Calculations on BiCu5S4 [Pmmn] with r2SCAN shifted to the HSE06 gap yield a calculated onset energy in excess of the band gap E_g of 0.17 eV, a lowest photon energy with direct absorption coefficient α_dir ≥ 10 μm⁻¹ of 1.00 eV, a direct contribution to the absorption coefficient at 589 nm of 32 per μm and a photovoltaic efficiency limit of a 0.5 μm film from direct optical transitions of 15.6 %.
With r²SCAN, we obtain for Ga2ZrSc [Amm2] a Ga–Ga nearest-neighbor distance of 2.54 Å, a closest Sc–Ga contact distance of 2.81 Å and a closest Zr–Ga contact distance of 2.83 Å.
Calculations on Ca2RhIr2 [Immm] with r²SCAN yield a maximum ρλ over the transport axes of 160 ×10⁻¹⁶ Ω m².
With r²SCAN, we obtain for LiGd(CN2)2 [P21/m] a density-of-states mass of conduction electrons of 18 m_e, an effective density of states in the conduction band at 300 K of 1.9e+21 cm⁻³, a spacing of the two lowest conduction bands in the spin channel of the CBM of 0.00 eV, a hole mass of 1.2 m_e, a hole DOS effective mass of 1.3 m_e and an effective density of states at the valence band edge at 300 K of 3.6e+19 cm⁻³.